Simulation summary

| compound | space group | functional | result |
|---|---|---|---|
| Mg6AlSn | Amm2 | r²SCAN | nearest-neighbour Mg–Mg distance 3.06 Å; nearest-neighbour bond length d(Mg–Al) 3.09 Å; nearest-neighbour bond length d(Mg–Sn) 3.12 Å |
| V2RhIr9 | P4/mmm | r²SCAN | ε2 at 0.5 eV excluding the intraband (Drude) term 175; ε2 at 0.75 eV excluding the intraband (Drude) term 87; ε2 at 1 eV excluding the intraband (Drude) term 79; ε2 at 1.25 eV excluding the intraband (Drude) term 70; ε2 at 1.5 eV excluding the intraband (Drude) term 53; ε2 at 2 eV excluding the intraband (Drude) term 43 |
| BaAgTe2Se4 | I-42m | r2SCAN+rVV10 | EFG Vzz (Ag) 1.49 ×10²¹ V/m²; ηQ(Ag) 0.00; EFG Vzz (Ba) -0.94 ×10²¹ V/m²; ηQ(Ba) 0.00; magnitude of the Ba quadrupole coupling constant 5.39 MHz; highest Ba NQR frequency 2.69 MHz |
| Ce(SH)2Br | P2_1/m | r²SCAN | Ce 5d PDOS per atom integrated over occupied states 1.6; Ce 4f PDOS per atom integrated over occupied states 1.2; occupied Ce 4f band center relative to the valence band maximum -0.17 eV; H 1s PDOS per atom integrated over occupied states 0.5; occupied H 1s band center relative to the valence band maximum -5.77 eV; S 3p PDOS per atom integrated over occupied states 4.6 |
| Rb2ZrSi3O9 | P63/m | r²SCAN | calculated electronic band gap 5.63 eV |
| ZnGaAl2 | P63/mmc | r²SCAN | Zn 3d PDOS per atom integrated over occupied states 9.9; zinc 3d band centre (filled states only, Fermi level at zero) -8.01 eV; Ga 4s PDOS per atom integrated over occupied states 1.1; gallium 4s band centre (filled states only, Fermi level at zero) -5.71 eV; Ga 4p PDOS per atom integrated over occupied states 2.0; gallium 4p band centre (filled states only, Fermi level at zero) -4.67 eV |
| NaMn(CN)3 | R-3 | r2SCAN shifted to the HSE06 gap | calculated offset of the absorption onset above the band gap 0.07 eV; direct absorption onset at α = 10 μm⁻¹ 2.47 eV; α_dir(589 nm) 0.00 per μm; ideal solar cell efficiency for a 0.5 μm thick absorber with direct absorption only 17.6 % |
| YAlS3 | Ama2 | HSE | calculated minimum direct band gap 3.28 eV; calculated Eg (with SOC) 3.27 eV |
| Zr3Rh2PdZn3 | P-62m | r²SCAN | worst-axis ρ0λ 21.2 ×10⁻¹⁶ Ω m² |
| RbVO2(SO4) | P2_12_12_1 | r²SCAN | nearest-neighbour bond length d(S–O) 1.44 Å; nearest-neighbour bond length d(V–O) 1.59 Å; nearest-neighbour bond length d(Rb–O) 2.86 Å |
| La2AcPuO8 | P2/m | r²SCAN | magnetic moment at the Pu site 1.14 μ_B |
| ScZrPt4Ga2 | P-6m2 | r²SCAN | lightness (L*) 69; CIE 1976 a* coordinate 8; CIELAB b* (+ yellow, − blue) -8; C*ab 11 |
| K4Ac3PuS8 | R-3m | r2SCAN+rVV10 shifted to the HSE06 gap | direct absorption onset at α = 1 μm⁻¹ 3.16 eV; calculated offset of the absorption onset above the band gap 0.32 eV; direct absorption onset at α = 10 μm⁻¹ 4.47 eV; α_dir(589 nm) 0.00 per μm; ideal solar cell efficiency for a 0.5 μm thick absorber with direct absorption only 1.7 % |
| YCo2RhB2 | Cmmm | r²SCAN | logarithmic volume derivative of the magnetic moment 2.85; bulk modulus under hydrostatic loading 209 GPa |
| KLi2AsS4 | I-42m | r²SCAN | effective mass of conduction electrons within the a–b plane 0.70 m_e; c-axis electron effective mass 0.55 m_e |
| SiBiP | P3m1 | r2SCAN+rVV10 | ε2 at 3 eV excluding the intraband (Drude) term 15; ε2 at 5 eV excluding the intraband (Drude) term 15 |